Within HSEsol, the Ag_Zn–v_O center in ZnO (zinc oxide) (lowest-energy structure taken separately for each charge) (remark: not checked against measurements) is found to have a relaxation volume in charge state -1 with the Fermi level at the valence band maximum of -4.0 Å³, an Ω_rel for q = -1 with EF at the conduction-band minimum of -6.3 Å³, a formation energy shift per percent of tensile biaxial (001) strain, q = -1, at EF = EV of 63 meV/%, a dE_f/dε for uniaxial stress ∥ [100] (ε > 0 in tension, q = -1, EF = E_VBM, min. over orientations) of 17 meV/% and a max. dE_f/dε over orientations (uniaxial stress ∥ [100], tensile ε > 0, q = -1, EF = E_VBM) of 17 meV/%. A boron substitutional on silicon adjacent to a vanadium substitutional on silicon in 4H-silicon carbide (P6₃mc, No. 186) (lowest-energy structure taken separately for each charge) was studied in HSE06 (remark: not checked against measurements), where its relaxation volume in charge state -1 with the Fermi level at the valence band maximum equals -2.7 Å³, its Ω_rel for q = -1 with EF at the conduction-band minimum equals -3.1 Å³, its formation energy shift per percent of tensile biaxial (001) strain, q = -1, at EF = EV equals 78 meV/%, its dE_f/dε for uniaxial stress ∥ [100] (ε > 0 in tension, q = -1, EF = E_VBM, min. over orientations) equals 21 meV/% and its max. dE_f/dε over orientations (uniaxial stress ∥ [100], tensile ε > 0, q = -1, EF = E_VBM) equals 44 meV/%. The point defect Nb_Ga in GaN (gallium nitride) (lowest-energy structure taken separately for each charge) was studied in r2SCAN (remark: not checked against measurements), where its relaxation volume in charge state +1 with the Fermi level at the valence band maximum equals 6.4 Å³, its Ω_rel for q = +1 with EF at the conduction-band minimum equals 12.1 Å³, its formation energy shift per percent of tensile biaxial (001) strain, q = +1, at EF = EV equals -190 meV/%, its dE_f/dε for uniaxial stress ∥ [100] (ε > 0 in tension, q = +1, EF = E_VBM, min. over orientations) equals -72 meV/% and its max. dE_f/dε over orientations (uniaxial stress ∥ [100], tensile ε > 0, q = +1, EF = E_VBM) equals -47 meV/%. Pb on Zn's site in zinc-blende ZnS (F-43m) (in its lowest form at each charge) was studied in DD-r2SCAN (remark: not checked against measurements), where its relaxation volume in charge state +1 with the Fermi level at the valence band maximum equals 22.0 Å³, its Ω_rel for q = +1 with EF at the conduction-band minimum equals 31.8 Å³, its formation energy shift per percent of tensile biaxial (001) strain, q = +1, at EF = EV equals -88 meV/% and its linear coefficient of E_f(ε) for uniaxial stress in the [110] direction, ε > 0 in tension, charge state +1, εF at the VBM equals -45 meV/%. Within r2SCAN, the Zn_Ta–v_Ta center in Ta (tantalum) (Im-3m, No. 229) (minimum-energy geometry along the jump path) (remark: a rival form or path lies close; the same calculation in PBEsol missed its lab check) is found to have a V_rel of -12.2 Å³. Within HSE06, the As_Si–Mg_Si center in low quartz (silica) (lowest-energy structure taken separately for each charge) (remark: not checked against measurements) is found to have a relaxation volume ΔV_rel of the 0 charge state of 21.8 Å³. Zn on Si's site next to Zn on Si's site in diamond cubic Si (Fd-3m) (in its lowest form at each charge) was studied in r2SCAN, where its relaxation volume in charge state -2 with the Fermi level at the valence band maximum equals 5.3 Å³, its Ω_rel for q = -2 with EF at the conduction-band minimum equals 10.9 Å³, its formation energy shift per percent of tensile biaxial (001) strain, q = -2, at EF = EV equals -40 meV/%, its dE_f/dε for uniaxial stress ∥ [110] (ε > 0 in tension, q = -2, EF = E_VBM, min. over orientations) equals -66 meV/% and its max. dE_f/dε over orientations (uniaxial stress ∥ [110], tensile ε > 0, q = -2, EF = E_VBM) equals 29 meV/%. Within DD-r2SCAN, the N_O–Zr_Al center in alpha-alumina (R-3c, No. 167) (lowest-energy structure taken separately for each charge) (remark: not checked against measurements) is found to have a relaxation volume in charge state +1 with the Fermi level at the valence band maximum of 12.5 Å³ and an Ω_rel for q = +1 with EF at the conduction-band minimum of 20.6 Å³. Within r2SCAN, C on N's site next to N on O's site in Si2N2O (Cmc21) (in its lowest form at each charge) (remark: not checked against measurements) is found to have a relaxation volume in charge state +1 with the Fermi level at the valence band maximum of -3.6 Å³ and an Ω_rel for q = +1 with EF at the conduction-band minimum of 7.0 Å³. Within r2SCAN, P migration by the interstitial mechanism in TaN (P-6m2) (at rest P takes a site of N and pushes that atom out, at the highest saddle for diffusion in three dimensions, P next to 2 N and 3 Ta) (remark: rough, from a coarse k-mesh) is found to have a V_rel of 23.4 Å³. Within DD-r2SCAN, the Mg_Ga–v_As center in GaAs (gallium arsenide) (lowest-energy structure taken separately for each charge) is found to have a relaxation volume in charge state -1 with the Fermi level at the valence band maximum of -16.5 Å³, an Ω_rel for q = -1 with EF at the conduction-band minimum of -34.7 Å³, a min. slope of formation energy vs. (001) biaxial tensile strain across orientational variants of the defect, q = -1, EF = VBM of 56 meV/%, a maximum dE_f/dε over defect orientations for biaxial tensile strain in the (001) plane, q = -1, EF at the VBM of 152 meV/%, a dE_f/dε for uniaxial stress ∥ [110] (ε > 0 in tension, q = -1, EF = E_VBM, min. over orientations) of -1 meV/% and a max. dE_f/dε over orientations (uniaxial stress ∥ [110], tensile ε > 0, q = -1, EF = E_VBM) of 91 meV/%. Within r2SCAN, He trapped at a vacancy of Ti in Ti5Si3 (P63/mcm) (the lowest of the inequivalent Ti sites, He next to 8 Ti and 6 Si) (remark: rough, from a coarse k-mesh) is found to have a V_rel of -2.1 Å³. Within r2SCAN, interstitial boron diffusion in ZrSi₂ (zirconium disilicide) (Cmcm, No. 63) (kick-out ground state B_Si, highest-energy saddle point along [001], 2 Si nearest neighbours, Si host atoms displaced from lattice positions) (remark: rough, from a coarse k-mesh) is found to have a V_rel of 8.0 Å³. The point defect Mo_Ga in CuAu-type InGaAs₂ (ordered alloy, lowest-energy configuration for each charge state) was studied in r2SCAN (remark: not checked against measurements), where its relaxation volume in charge state +1 with the Fermi level at the valence band maximum equals 4.9 Å³, its Ω_rel for q = +1 with EF at the conduction-band minimum equals 20.3 Å³, its formation energy shift per percent of tensile biaxial (001) strain, q = +1, at EF = EV equals -60 meV/% and its uniaxial-stress strain coefficient of the formation energy along [100], indexed in the tetragonal cell, tensile strain positive, q = +1, Fermi energy at the valence-band edge equals -30 meV/%. Within DD-r2SCAN, Ti on Mg's site next to a vacancy of O in MgO (Fm-3m) (in its lowest form at each charge) (remark: not checked against measurements) is found to have a relaxation volume in charge state -1 with the Fermi level at the valence band maximum of 8.3 Å³ and an Ω_rel for q = -1 with EF at the conduction-band minimum of -2.1 Å³. The Sr_Hf–Ti_Hf center in baddeleyite-type hafnium oxide (lowest-energy structure taken separately for each charge) was studied in r2SCAN (remark: not checked against measurements), where its relaxation volume in charge state -2 with the Fermi level at the valence band maximum equals 12.9 Å³, its Ω_rel for q = -2 with EF at the conduction-band minimum equals 11.2 Å³, its formation energy shift per percent of tensile biaxial (001) strain, q = -2, at EF = EV equals -180 meV/% and its linear coefficient of E_f(ε) for uniaxial stress in the [100] direction, ε > 0 in tension, charge state -2, εF at the VBM equals -143 meV/%.